Calculated properties

DFT-r2SCAN predicts that indium(III) selenide (In$_{2}$Se$_{3}$) (space group Cm) has a hole effective mass in the heaviest direction of 3.70 mₑ, a splitting between the top two valence bands at the VBM of 0.27 eV, a smallest energy separation to the next band among states near the valence band maximum of 0.04 eV and an energy separation between the VBM and the opposite-spin valence band edge of 0.00 eV.
r2SCAN+rVV10 gives Hf3TeSe5 (space group P31m) a hole effective mass in the heaviest direction of 2.01 mₑ, a splitting between the top two valence bands at the VBM of 0.00 eV, a smallest energy separation to the next band among states near the valence band maximum of 0.00 eV and an energy separation between the VBM and the opposite-spin valence band edge of 0.00 eV.
DFT-r2SCAN predicts that GeMoN$_{4}$ (space group R3m) has a hole effective mass in the heaviest direction of 0.78 mₑ, a splitting between the top two valence bands at the VBM of 1.55 eV, a smallest energy separation to the next band among states near the valence band maximum of 1.37 eV and an energy separation between the VBM and the opposite-spin valence band edge of 0.00 eV.
r2SCAN+rVV10 gives MgGa$_{2}$SiAs$_{4}$ (space group I-4) a hole effective mass in the heaviest direction of 0.51 mₑ, a splitting between the top two valence bands at the VBM of 0.00 eV, a smallest energy separation to the next band among states near the valence band maximum of 0.00 eV and an energy separation between the VBM and the opposite-spin valence band edge of 0.00 eV.